DFT results

BLYP gives Mo substituting for Ta in TaNbO5 [Pmc21] (1 in 4) (remark: doubtful: it includes the strain energy of another functional's geometry) a substitution energy of 3.89 eV.
PET-MAD-S 1.6 (machine-learned potential) predicts that Al on the Si site (Al_Si) (site 4 of 13) in ordered Ge₀.₁₈₇₅Si₀.₈₁₂₅ [#1] (1 in 26) has a substitution energy of 0.54 eV.
GGA-PBE gives In on the Pd site (In_Pd) in Pt₃PdSi₂ [#21] (1 in 4) a substitution energy of 2.46 eV.
GGA-PBE predicts that Sb on the Mo site (Sb_Mo) (site 2 of 2) in MoAs [#194] (1 in 16) (remark: doubtful: it includes the strain energy of another functional's geometry) has a substitution energy of 3.51 eV.
PET-OMat-S (machine-learned potential) gives Ba on the La site (Ba_La) in LaB₆ [#221] (1 in 8) a substitution energy of 1.04 eV.
GGA-PBEsol predicts that Zr on the W site (Zr_W) (next to 6 Ge and 4 Si) in WSiGe [#59] (1 in 8) (remark: doubtful: it includes the strain energy of another functional's geometry) has a substitution energy of -0.88 eV.
GGA-PBE gives C on the N site (C_N) (next to 3 V) in Sb₃V₃N₈ [#146] (1 in 16) a substitution energy of 2.88 eV.
LDA predicts that Ni on the Cu site (Ni_Cu) in RuCuAl₄ [#97] (1 in 4) (remark: doubtful: it includes the strain energy of another functional's geometry) has a substitution energy of -0.85 eV.
r²SCAN gives Mo substituting for Hf (next to 2 C and 4 N) in Hf2CN [P-1] (1 in 16) a substitution energy of 2.93 eV.
GGA-PBEsol predicts that As on the Si site (As_Si) (next to 4 Sn) in ordered Sn₀.₅Ge₀.₂₅Si₀.₂₅ [#156] (1 in 8) has a substitution energy of 0.06 eV.
LDA predicts that Cl substituting for Se (site 1 of 4) in MoSeTe [Pm] (1 in 8) (remark: doubtful: it includes the strain energy of another functional's geometry) has a substitution energy of -0.72 eV.
GGA-PBE gives Ga on the Sn site (Ga_Sn) (site 2 of 3) in ordered Sn₀.₃₇₅Si₀.₆₂₅ [#38] (1 in 12) (remark: doubtful: it includes the strain energy of another functional's geometry) a substitution energy of -0.53 eV.
r²SCAN gives Cl on the S site (Cl_S) in pyrite-type NiS₂ [#205] (1 in 16) (remark: doubtful: it includes the strain energy of another functional's geometry) a substitution energy of 0.52 eV.
MACE-MPA-0 (machine-learned potential) gives B on the N site (B_N) in Zr₄C₃N [#166] (1 in 4) a substitution energy of 2.94 eV.
GGA-PBE gives Al on the Zn site (Al_Zn) in ordered Cd₀.₅Zn₀.₅S₀.₅Se₀.₅ [#160] (1 in 7) a substitution energy of 0.39 eV.
SevenNet-0 (machine-learned potential) gives P substituting for C in Pb2CSe2 [I-4m2] (1 in 5) (remark: doubtful: it includes the strain energy of another functional's geometry) a substitution energy of -2.60 eV.
PET-MAD-S 1.6 (machine-learned potential) gives Hf on the Ti site (Hf_Ti) in TiTa₂NbC₄ [#160] (1 in 4) a substitution energy of -0.06 eV.
PET-MAD-S 1.6 (machine-learned potential) predicts that Zn at a substitutional site (Zn_Ti) in fcc Ti (1 in 27) has a substitution energy of -0.70 eV.
WC gives Se on the As site (Se_As) in ordered AlP₀.₇₅As₀.₂₅ [#160] (1 in 4) (remark: doubtful: it includes the strain energy of another functional's geometry) a substitution energy of 0.12 eV.
GGA-PBEsol predicts that Sn substituting for In in InGaS3 [R32] (1 in 6) has a substitution energy of 0.79 eV.
LDA predicts that C on the N site (C_N) in Zr₂N [#136] (1 in 8) (remark: doubtful: it includes the strain energy of another functional's geometry) has a substitution energy of 2.80 eV.
PBE+D3(BJ) predicts that As on the Te site (As_Te) (site 1 of 5) in BiSb₃STe₅ [#160] (1 in 20) has a substitution energy of 0.66 eV.
GGA-PBEsol gives Bi on the Pb site (Bi_Pb) in a sheet of PbI₂ (1 in 12) a substitution energy of 1.77 eV.
revPBE+D3(BJ) predicts that Al on the Si site (Al_Si) (site 3 of 4) in ordered Sn₀.₁Si₀.₄Ge₀.₅ [#8] (1 in 12) (remark: doubtful: it includes the strain energy of another functional's geometry) has a substitution energy of 0.34 eV.